First-principles data

| crystal | space group | functional | remark | magnetic moment [μB/atom] |
|---|---|---|---|---|
| orthorhombic TlMgPS₄ | I222 | r2SCAN+rVV10 | - | 0.0 |
| LiFeCr2O8 | P-4 | r²SCAN | - | 0.0 |
| tetragonal SrGa₄ | I4/mmm | r²SCAN | - | 0.0 |
| hexagonal CsVH₃ | P6₃/mmc | r2SCAN+rVV10 | - | 0.0 |
| orthorhombic TiNiAs | Pnma | r2SCAN+rVV10 | - | 0.0 |
| baddeleyite TiO₂ | - | r²SCAN | - | 0.0 |
| orthorhombic LiH₂PO₄ | Fdd2 | r²SCAN | - | 0.0 |
| tetragonal CaRhAs | I4₁md | r²SCAN | - | 0.0 |
| LuRhH3 | P4/nmm | r²SCAN | - | 0.0 |
| orthorhombic Ba₄Fe₄O₉ | Pmmm | r2SCAN+U | the magnetic order is undecided | 0.0 |
| Y3In | Pm-3m | GGA-PBE | - | 0.2 |
| tetragonal Lu₂TlPb₂ | I4/mmm | r²SCAN | - | 0.0 |
| orthorhombic FeCoB | Fmmm | GGA-PBE | - | 1.0 |
| tetragonal Cs₂AuCl | P4/mmm | r2SCAN+rVV10 | - | 0.0 |
| hexagonal ScCu₄Au | P6₃mc | r²SCAN | - | 0.0 |
| tetragonal TiTaOs₂ | P4/mmm | GGA-PBE | - | 0.0 |